Calculated properties

Compound, System, Theory, Remark, Result
zircon (ZrSiO4), "pair made of a H interstitial defect and an O monovacancy, charge -1, C1 symmetry, local vibrational mode: the 2nd highest of 2", DFT (r2SCAN), may lie within the host's longitudinal optical band, "mode kinetic energy fraction on the defect H 0.63; modal KE fraction (O neighbour, 2.21 Å from defect H) 0.10; modal KE fraction (O neighbour, 2.38 Å from defect H) 0.03; angle of the mode eigenvector to the crystallographic c axis at the defect's hydrogen atom 36 °"
in-plane Al-vacancy migration at the Σ3(112)[1-10] symmetric tilt GB in NiAl (CsCl type), -, DFT (r2SCAN), not checked against measurements, "migration activation energy Ea,m parallel to [1-10] 1.65 eV; migration activation energy Ea,m parallel to [11-1] 2.03 eV; lowest-direction migration energy relative to bulk -0.34 eV; migration barrier in the easiest direction minus the bulk's, plus the segregation energy -0.73 eV"
second transition state in the aqueous oxidation of the Si-Si bond of SiH2(SiH3)-SiH3 (a cluster model of silicon) by H2O2 with F⁻, "3 further explicit waters, etchant at 1 mol/L, its parts already together, multistep oxidation; at this point: Si-O forms, Si-Si breaks, O-O breaks and 4 H transfers", ωB97M-V/SMD//B3LYP-D4, -, Si(central)–Si(leaving) Wiberg index 0.69; intrinsic atomic orbital (IAO) charge on the Si center 0.16 e; IAO charge on the leaving Si 0.66 e; Wiberg bond index (WBI) for the incipient Si–O bond 0.18
"(2×2)-O/Ru(0001) (0.25 ML, hcp hollow)", "C atom (bonded to 3 H and Si; one of 3 alike) of intact adsorbed SiHMe3, coverage 0.99 per nm²", r2SCAN on r2SCAN+rVV10 geometries, "at best metastable, as a reacted form is lower", "C Bader charge (ground state) -0.77 e; Bader charge on core-ionised C, counting the hole's positive charge -1.44 e; screening electrons gained by the adsorbate with the core hole (Bader count, which overstates charge transfer) 0.28"
OSG (SiCOH) with a Si-CH2-Si to Si-O-Si ratio of 1:3 (Si32C16O48H32 cell), "one Xe atom, at one cell's bottleneck, in a ring of 8 Si, 2 C and 6 O atoms, centred 1.61 Å from the nearest atom of the undisturbed glass, closest contact Xe to O 2.93 Å", r2SCAN+rVV10, the glass is a bond-switching model, distance covered in the barrier-crossing hop 7.5 Å; Δr_max of the glass atoms (initial to final state of the jump) 0.8 Å; ETS − E(shallower site) for that single hop at coarser settings 1.22 eV; single-hop migration barrier from the deeper site (coarser settings) 1.63 eV
amorphous oxide of In and Zn in the atomic ratio 1:1, "O atom (neighbours In at 2.11 Å (which has 5 O), In at 2.13 Å (6 O), In at 2.22 Å (5 O)), defect-free, quenched sample 4, 1 eV broadening, energy scale calibrated to ZnO's measured peak", r2SCAN with half a core hole, not checked against measurements; a learned potential made the glass, "O K-edge absorption cross section at the 1st of 4 peaks 1.15 Mb; σ_peak (O K-edge, 2nd of 4 peaks) 0.91 Mb; O K-edge XANES peak cross-section (peak 3 of 4) 0.72 Mb; peak absorption cross section σ_peak at the oxygen K edge (4th peak out of 4) 0.44 Mb"
Si(110):F (1 F per top Si), "etch step (*Si)SiF3 → *SiF + SiF2(g) (SiF2 leaving; once the site has reacted with 2 F2), 1.25 nm² cell", HSE06-D3(BJ)//r2SCAN+rVV10 with a ωB97M-V cluster correction, r2SCAN+rVV10 missed its lab check on barriers; may include the relief of strain in an etched pit, transition-state energy relative to the adsorbed products 0.84 eV
amorphous 4:2:3 indium-gallium-zinc oxide, "O atom (neighbours Zn at 1.97 Å (which has 5 O), In at 2.10 Å (6 O), Ga at 2.14 Å (5 O), In at 2.23 Å (6 O)), defect-free, quenched sample 2, 1 eV broadening, energy scale calibrated to ZnO's measured peak", r2SCAN with half a core hole, not checked against measurements; a learned potential made the glass, "O K-edge absorption cross section at the 1st of 2 peaks 0.97 Mb; σ_peak (O K-edge, 2nd of 2 peaks) 1.05 Mb"
reaction Mo(Cp)* → Mo(cyclo[CCHCHCHCH])* + H* on Mo(111), -, RPBE//rev-vdW-DF2, -, activation energy from the adsorbed reactant 1.32 eV
O-deficient site (V_O) with added H close to the a-Al2O3/a-InGaZnO4 interface, 5.1 Å into the amorphous Al2O3 from interface 1, HISS, one site in one model; a nearby site is lower; a lower state of another sort isn't counted; a lower structure may be missing; the passivant doesn't stay bonded at the defect; not checked against measurements, "detachment energy of hydrogen as a free atom when the Fermi level lies at the valence band edge of amorphous InGaZnO4 6.27 eV; Eb(H) at EF = midgap of a-InGaZnO4 (vs. free H atom, Eb > 0 means bound) 4.50 eV"
the gas-phase dissociation CHClBr⁺ → CHBr⁺ + Cl, -, ωB97M-V//ωB97X-D3(BJ), not checked against measurements, dissociation energy at 0 K 4.52 eV
amorphous 3:2:1 indium-gallium-zinc oxide, "In atom (bonded to 5 O; 3.48 Å from the defect) at interstitial H (charge -1; as H on metal; nearest metals Ga at 1.6 Å, In at 2.5 Å, In at 2.7 Å, Ga at 3.2 Å and Ga at 3.3 Å)", LAK on r2SCAN geometries, "such values missed their lab check, which had only other elements; a learned potential made the glass; usually not the lowest form at this charge; includes a lasting rearrangement of the glass", quadrupole coupling constant C_Q of ¹¹⁵In -186 MHz
aluminium nitride, "Al-site Ru, net spin 1 μB at charge 0 and 2 μB at charge -1", DD-r2SCAN, the spin is unsure; such values missed their lab check, "photon energy of vertical emission on electron capture at charge 0, if radiative 1.98 eV; vertical photoionization energy for electron emission from charge state -1 3.46 eV; vertical emission energy for recombination of a valence band hole with the defect in charge state -1 3.19 eV; E_abs for hole photoemission to the valence band from q = 0 (vertical) 4.67 eV"
single W adatom atop a coherently strained Pd monolayer on W(110), -, r2SCAN+rVV10, not checked against measurements; the added element's arrangement is assumed, minimum activation energy for surface diffusion by hopping 0.720 eV; energy barrier for the exchange mechanism with a surface atom 0.310 eV
reaction cyclo[CH2CH2CH2CHCH2CH2CHCH]* → cod* + H* on Si-terminated PtSi(011) (axes b < a < c), "cod: 1,5-cyclooctadiene", optB88-vdW//rev-vdW-DF2, the same calculation in rev-vdW-DF2 missed its lab check, activation energy from the adsorbed reactant 1.84 eV
"transition state in the vapor-phase reaction of SiCl3(CH2CH2CH3) and Si(OH)(NH2)3 (product Si(NH2)3(OSiCl2(CH2CH2CH3)), byproduct HCl)", singlet path; second reactant: a molecular model of a silanol on nitride; surface modeled: silicon nitride, ωB97X-D3(BJ), -, breaking Si–Cl bond length 2.59 Å; Mayer bond order of the breaking Si–Cl bond 0.50; breaking H–O bond length 1.04 Å; Mayer bond order of the breaking H–O bond 0.67; Si···O separation in the nascent bond 1.74 Å; Mayer bond order of the forming Si-O bond 0.90
"ZrO2 with the monoclinic P21/c structure, Al acceptors on 6.25% of the cation sublattice, O-site vacancies (1.56%) providing charge compensation", "clamped to the polar phase's (001) plane at 0% biaxial strain, in its own lowest orientation, one quasi-random Zr30Al2O63 cell", r2SCAN+rVV10, -, average QTAIM atomic charge of Al 2.59 e; average QTAIM atomic charge of Zr 2.68 e; average QTAIM atomic charge of O -1.36 e
amorphous 2:1:1 indium-gallium-zinc oxide, "Ga atom (bonded to 4 O at 1.83 to 1.86 Å), defect-free, quenched sample 5", HSE06 on r2SCAN geometries, such values missed their lab check; a learned potential made the glass, ⁷¹Ga quadrupolar coupling constant C_Q 8.3 MHz
"La2O3(0001) (hexagonal phase, clean surface)", "surface O atom (bonded to 4 La; 1.1 Å below the adsorbate-free surface's top heavy atom) beside reacted acetic acid (split into C2H3O2 (on La) and H (on O)), coverage 0.83 per nm²", r2SCAN on r2SCAN+rVV10 geometries, "other products may be lower; a little less sure, as it converged slowly", "Bader charge on core-ionised O, counting the hole's positive charge -0.84 e"
amorphous 3:1:1 indium-gallium-zinc oxide, "O atom (bonded to 2 In and 2 Zn at 1.93 to 2.19 Å), defect-free, quenched sample 3", HSE06 on r2SCAN geometries, such values missed their lab check; a learned potential made the glass, ¹⁷O QCC (C_Q) -2.56 MHz
amorphous oxide of In and Zn in the atomic ratio 5:1, "In atom (bonded to 5 O; 2.29 Å from the defect) at an O vacancy (charge +2; the missing O was bonded to 4 In; nearest metals In at 2.3 Å, In at 2.5 Å, In at 2.6 Å, In at 2.7 Å and Zn at 3.2 Å)", DFT (r2SCAN), "not checked against measurements; a learned potential made the glass; without the cell's charged background, about 0.2 eV higher per unit of positive charge; with the core hole its sign may differ", initial-state contribution to the In 1s binding energy shift from the average over In atoms in the defect-free film 0.48 eV; defect-induced initial-state shift in the In 1s binding energy of the same atom 0.15 eV
reaction AlH2(iPr-amd)* → AlH(iPr-amd)* + H* on Co(0001), "iPr-amd: N,N'-diisopropylacetamidinate", optB88-vdW//rev-vdW-DF2, the same calculation in rev-vdW-DF2 missed its lab check; the top lies below the separated reactants or products, activation energy from the adsorbed reactant 0.04 eV; energy of the activated complex relative to the reactant in the gas phase -2.10 eV
the gas-phase reaction AlBr3(NMe3) → AlBr3 + NMe3, -, a collision-limit estimate on ωB97M(2)//PBE0-D3(BJ), not checked against measurements, upper limit of log10 k∞ (k∞ in s⁻¹) at 200 °C -0.8; upper limit of log10 k∞ (k∞ in s⁻¹) at 300 °C 2.6; upper limit of log10 k∞ (k∞ in s⁻¹) at 400 °C 5.1
elementary step MoO2NCl* → MoO2Cl* + N* over Mo/N-terminated β-Mo2N(001), -, optB88-vdW//rev-vdW-DF2, the same calculation in rev-vdW-DF2 missed its lab check, activation energy from the adsorbed reactant 0.83 eV